First-principles data

[DFT-HSE06] AcCd2BiO6 (space group R3), -2.4% biaxial strain in the (0001) plane: volume per atom = 14.9 Å³ per atom
[rev-vdW-DF2] W3S2Se2Te2 (space group P3m1): volume per atom = 21.8 Å³ per atom
[DFT-PBEsol] MnRh2Se4 (space group C2/m): volume per atom = 18.5 Å³ per atom
[DFT-PBEsol] Ti2Ta2Nb2C3 (space group C2/m), +0.75% biaxial strain in the (001) plane: volume per atom = 13.5 Å³ per atom